{"compound": "NbHfC", "space_group": "No. 8", "method": "vdW-DF2", "remark": "doubtful: the cell and its end members may not have kept one structure", "enthalpy of mixing ΔH_mix from the P-3m1 end members Nb2C and Hf2C [meV per atom]": 4.998}